When the initial uptake of dichlorobis(cyclopentadienyl)hafnium with no inhibitor on Cu2O(100) (native Cu oxide model, 5.6 bridging OH/nm²) vs. a-SiO2 (4.1 OH/nm²) (gas-phase precursor at a pressure of 10 Pa) is calculated with transition-state theory on optB88-vdW//r2SCAN+rVV10 (no better than guessing on published processes) (remark: r2SCAN+rVV10 missed its lab check on sticking probabilities; first steps on ideal surfaces, not a film's selectivity; one patch of a glass that a learned potential made; the reference surface relaxed to a lower form; the slab has a lower form; this approach missed its lab check on selectivity; uptake on SiO2 may be too low), the decimal log of the ratio of uptake rates on oxidized Cu and on SiO2 at 250 °C is 1.9 and the decimal log of the ratio of uptake rates on oxidized Cu and on SiO2 at 350 °C is 2.1.